Computed values

| Compound | Symmetry | System | Theory | Remark | Result |
|---|---|---|---|---|---|
| La1 Pd1 Zn1 | Pnma | uniaxial [001] strain of -1% | HSE12s | - | calculated bandgap energy 0.00 eV |
| Nb4 Ti1 | I4/m | - | DFT (LDA) | - | near-Fermi-level density of states (DOS, window half-width ≈ 0.2 eV) 1.552 states/eV per atom |
| Cu2GaAlTe2Se2 | C2 | - | DFT (r2SCAN) | - | avg. NN distance at the Te site (4 neighbors) 2.583 angstrom |
| Co1 F6 Fe1 | R3̄ | - | WC | doubtful: it includes the strain energy of another functional's geometry | heat of formation -2.02 eV atom⁻¹ |